SiH<sub>2</sub>I* on Si-terminated CoSi<sub>2</sub>(111) precovered with 16.1 Si*/nm² (cell cross-section 1.12 nm^2) was studied in rev-vdW-DF2, where its net Bader charge on the adsorbate equals 0.03 e, its work function change on adsorption equals -0.13 eV and its highest harmonic wavenumber of the adsorbate equals 2158 cm-1.
A gain peak (mostly the rock of CH3 bonded to N; the higher in wavenumber of 2 such) in the infrared difference spectrum (after less before, reacting groups only, field normal to the surface, 20 cm-1 line width) of the step Si-H* + Hf(NEtMe)4 → Si-NEtMe* + HfH(NEtMe)3 on (2×1)-reconstructed Si(100) surface with each dimer atom capped by a single H (supercell cross-section 1.2 nm²) was studied in r2SCAN+rVV10 (remark: not checked against measurements; this method's intensities are noisy on Si and Ge, and weak ones by twofold or more; the product may have lower forms), where its infrared intensity gained (per cell, as that of one line of the same height) equals 4.4 km/mol.
Within rev-vdW-DF2, the transfer of one nitrogen atom from adsorbed MoNF to the Mo/N-terminated β-Mo<sub>2</sub>N(001) surface to leave adsorbed MoF (remark: this method puts whole depositions too far uphill) is found to have a reaction energy (each species adsorbed separately) of 0.24 eV.
a free-standing (001) slab of polar orthorhombic (Pca21) Hf<sub>0.5</sub>Zr<sub>0.5</sub>O<sub>2</sub> with 6 cation layers (c-axis polarization, plane-by-plane Hf/Zr alternation, 1×2 surface supercell, 1 extra O²⁻ on the positive surface and as many missing from the negative surface per 53 Å²) was studied in PBEsol on r2SCAN+rVV10 geometries (remark: not checked against measurements; it may have no barrier to the lower form; rough, as the bare film leaves this phase; only metastable), where its energy change from the bare film (per pair of charges put on the faces, negative if favorable) equals 1.832 eV.
Within vdW-DF2, Ge(NMe2)4 adsorbed on bare Cu(111) (non-dissociative adsorption, θ = 1.14 nm⁻²) (remark: the same calculation in r2SCAN+rVV10 missed its lab check) is found to have an adsorption energy (negative if bound) of -0.68 eV.
Within RPBE//r2SCAN+rVV10, the reaction H2 → H* + H* (dissociative adsorption) on unpassivated Co(0001) surface (periodic surface cell, 0.84 nm²) (remark: not checked against measurements) is found to have an adsorption energy before reaction (negative if bound) of -0.02 eV and a reaction energy (from the separated reactants to the product) of -0.71 eV.
A Zn atom (bonded to 4 O at 1.84 to 2.33 Å) in gallium zinc oxide (amorphous, 1 Ga per 1 Zn) (pristine structure from quench run 2) was studied in HSE06 on r2SCAN geometries (remark: such values missed their lab check; a learned potential made the glass), where its quadrupole coupling C_Q of ⁶⁷Zn equals -40.6 MHz.
Within transition-state theory on rev-vdW-DF2//r2SCAN+rVV10, the reaction [C2H3O2]* + Ru(dmbd)(CO)3 → [C2H3O2]Ru(dmbd)(CO)2* + CO (Ru(dmbd)(CO)3 = tricarbonyl(2,3-dimethylbutadiene)ruthenium) at a full inhibitor layer of acetic acid (bound by AcOH + NH2* → C2H3O2* + NH3; 4.3 per nm²), less one molecule per cell, on amorphous Si<sub>3</sub>N<sub>4</sub> with surface densities of 4.3 NH<sub>2</sub> and 4.3 NH per nm² (supercell area 1.16 nm², p<sub>gas</sub> = 10 Pa) (remark: not checked against measurements; an unconfirmed saddle; its edge-sharing tetrahedra may be unusually reactive; one patch of a glass that a learned potential made; the slab has a lower form; with estimated vibrations) is found to have a log10 of the net rate per site in s⁻¹, ignoring competing reactions (150 °C) of -17.6, a log10 of the net rate per site in s⁻¹, ignoring competing reactions (250 °C) of -14.8 and a log10 of the net rate per site in s⁻¹, ignoring competing reactions (350 °C) of -12.9.
electron-impact cracking of CF<sub>2</sub>BrI gas to CF<sub>2</sub>I⁺ + Br + 2e⁻ was studied in r2SCAN-D4//ωB97X-D3(BJ), where its thermochemical threshold energy at 0 K equals 10.75 eV.
the gas-phase reaction As(OH) → As + OH was studied in PBE0-D3(BJ) (remark: not checked against measurements), where its bond dissociation enthalpy at 298 K equals 313.9 kJ/mol and its reaction entropy at 298 K and 1 bar equals 102 J/(mol K).
HfI4 adsorbed on a full inhibitor layer of acetylacetone (enol) (bound by Hacac + OH* → C5H7O2* + H2O; 3.3 per nm²) on a-HfO<sub>2</sub> with an OH site density of 6.7 sites/nm² (simulation cell cross-section 1.19 nm²) was studied in r2SCAN+rVV10 (remark: one patch of a glass that a learned potential made; the adsorbed precursor has a lower state, perhaps behind a barrier), where its shortest distance from the molecule's I to an inhibitor's H equals 3.11 Å, its height of the precursor's Hf above the undisturbed layer's top heavy atom equals 2.3 Å and its net Bader charge of the adsorbed molecule equals 0.03 e.
Fe on Ti's site in rock-salt TiC [Fm-3m] was studied in RPBE (remark: not checked against measurements), where its isotropic principal value of the elastic dipole (positive if it expands the crystal) equals -5.3 eV.